Calculated properties

As4 Fe4 Na1 Sr1 (Cmmm) was studied in r2SCAN, where its D(E$_{F}$) equals 0.45 per eV per atom.
Within r2SCAN, C1 Sc1 Ta1 (Pmmn) is found to have a D(E$_{F}$) of 0.30 per eV per atom.